Calculated properties

We ran r2SCAN+rVV10 on Si<sub>3</sub>BC<sub>3</sub>P [R3m, #160] and found that its shear modulus is 194 GPa and its Young's modulus E is 445 GPa. We ran r2SCAN on Al<sub>4</sub>B<sub>9</sub> [R-3m, #166] and found that its shear modulus is 124 GPa and its Young's modulus E is 307 GPa. When HgGa<sub>2</sub>Te<sub>2</sub> [P-3m1, #164] is calculated with r2SCAN+rVV10, the shear modulus is 8 GPa and the Young's modulus E is 21 GPa. We ran r2SCAN on Hf<sub>3</sub>TiNi<sub>4</sub>Ge<sub>4</sub> [I-42m, #121] and found that its shear modulus is 93 GPa and its Young's modulus E is 233 GPa. When Rb<sub>3</sub>Ge<sub>2</sub>Br<sub>7</sub> [P2<sub>1</sub>/c, #14] is calculated with r2SCAN+rVV10, the shear modulus is 8 GPa and the Young's modulus E is 20 GPa. When MgPd<sub>5</sub>Te<sub>2</sub> [I4/mmm, #139] is calculated with PBEsol, the shear modulus is 27 GPa and the Young's modulus E is 67 GPa. When Mn<sub>3</sub>Pt [P6<sub>3</sub>/mmc, #194] is calculated with r2SCAN, the shear modulus is 66 GPa and the Young's modulus E is 167 GPa. We ran r2SCAN+rVV10 on Ga<sub>19</sub>P<sub>7</sub>Se<sub>13</sub> [Cm, #8] and found that its shear modulus is 26 GPa and its Young's modulus E is 66 GPa. We ran r2SCAN on Zr<sub>2</sub>MnCo<sub>4</sub>SnSb<sub>2</sub> [P3m1, #156] and found that its shear modulus is 79 GPa and its Young's modulus E is 200 GPa. We ran r2SCAN+rVV10 on In<sub>2</sub>Ga<sub>2</sub>SnTe<sub>4</sub> [C2, #5] and found that its shear modulus is 18 GPa and its Young's modulus E is 45 GPa. When Pd12P2H5 [Pmm2] is calculated with r2SCAN, the shear modulus is 39 GPa and the Young's modulus E is 107 GPa. When SrYMgFeO6 [Pc] is calculated with r2SCAN, the shear modulus is 85 GPa and the Young's modulus E is 217 GPa. We ran r2SCAN+U on chromium(II) fluoride (CrF<sub>2</sub>) [P2<sub>1</sub>/c, #14] and found that its shear modulus is 21 GPa and its Young's modulus E is 58 GPa. When Ti<sub>3</sub>Pd<sub>2</sub>InO [Fd-3m, #227] is calculated with PBEsol, the shear modulus is 62 GPa and the Young's modulus E is 166 GPa. We ran r2SCAN on LuPt<sub>2</sub>Ga<sub>2</sub> [P-3m1, #164] and found that its shear modulus is 33 GPa and its Young's modulus E is 92 GPa. When InAl<sub>3</sub>SbAs<sub>3</sub> [R3m, #160] is calculated with r2SCAN, the shear modulus is 37 GPa and the Young's modulus E is 92 GPa. We ran r2SCAN on BeTe [P42/mnm] and found that its shear modulus is 26 GPa and its Young's modulus E is 68 GPa. We ran r2SCAN on Al3Ti4Ta2NbO20 [C2/m] and found that its shear modulus is 77 GPa and its Young's modulus E is 204 GPa. When RbNbSe<sub>2</sub> [P6<sub>3</sub>/mmc, #194] is calculated with r2SCAN+rVV10, the shear modulus is 41 GPa and the Young's modulus E is 102 GPa. When Zn<sub>3</sub>MnO<sub>4</sub> [I-42m, #121] is calculated with r2SCAN+U, the shear modulus is 36 GPa and the Young's modulus E is 98 GPa. When tetragonal B₂CNi₂Sm [I4/mmm, tetragonal] is calculated with r2SCAN, the shear modulus is 79 GPa and the Young's modulus E is 209 GPa. We ran r2SCAN on Cu<sub>7</sub>Cd<sub>6</sub> [I-43m, #217] and found that its shear modulus is 26.2 GPa and its Young's modulus E is 71.7 GPa. We ran r2SCAN on In3AsP2 [Imm2] and found that its shear modulus is 32 GPa and its Young's modulus E is 83 GPa. We ran r2SCAN on CuAu<sub>2</sub>NbTeSe<sub>3</sub> [Cm, #8] and found that its shear modulus is 20 GPa and its Young's modulus E is 50 GPa. When SrLa2Si2S2 [R-3m] is calculated with PBEsol, the shear modulus is 38 GPa and the Young's modulus E is 98 GPa. When ScOBr [Pmmn] is calculated with r2SCAN+rVV10, the shear modulus is 26 GPa and the Young's modulus E is 63 GPa. When ZrNb<sub>7</sub> [R-3m, #166] is calculated with r2SCAN, the shear modulus is 12 GPa and the Young's modulus E is 34 GPa. When Os3O8 [Cmmm] is calculated with r2SCAN+rVV10, the shear modulus is 102 GPa and the Young's modulus E is 269 GPa. We ran r2SCAN+U on SrCu<sub>3</sub>Ge<sub>4</sub>O<sub>12</sub> [Im-3, #204] and found that its shear modulus is 138 GPa and its Young's modulus E is 346 GPa. We ran r2SCAN on KCaWReO<sub>8</sub> [I4<sub>1</sub>/a, #88] and found that its shear modulus is 20 GPa and its Young's modulus E is 51 GPa. We ran r2SCAN on NaCaSi<sub>4</sub> [R-3m, #166] and found that its shear modulus is 35 GPa and its Young's modulus E is 87 GPa. When Ag<sub>2</sub>Au<sub>3</sub>In [R32, #155] is calculated with r2SCAN, the shear modulus is 22 GPa and the Young's modulus E is 62 GPa.